crystal	space group	theory	shear modulus [GPa]	elastic modulus [GPa]	experiment
Na2SbAsO6	R3	r²SCAN+rVV10	51	130	-
Sn(PO4)F	P4/n	r²SCAN	64	154	-
SrHfN2	P4/nmm	r²SCAN	47	126	-
LiCu3SiTe2Se2	Pnma	r²SCAN	22	56	-
TmHfN2	I41/amd	r²SCAN	176	422	-
Pb3MgSe4	Cmmm	r²SCAN+rVV10	31	78	-
ZrNiIr	P63/mmc	r²SCAN	71	192	-
MgNiAl6V8O32	P1	r²SCAN+rVV10	44	106	-
Al4RhF15	R-3	r²SCAN	62	132	-
actinium oxide (Ac2O3)	I-42d	r²SCAN	36	96	-
Cs6Ta5NbBrF35	P1	r²SCAN+rVV10	5	14	-
Ni2SiAs	P21/m	r²SCAN	53	142	-
molybdenum(III) oxide (Mo2O3)	R-3c	r²SCAN+U	59	161	-
Al3BC3	P-3c1	r²SCAN	66	173	Al3BC3 (phase not stated): shear modulus 64 GPa (ceramic), Young's modulus 163 GPa (ceramic)
Mg4In5	Cmmm	r²SCAN+rVV10	20	54	-
CdBe3S4	P21	r²SCAN+rVV10	48	121	-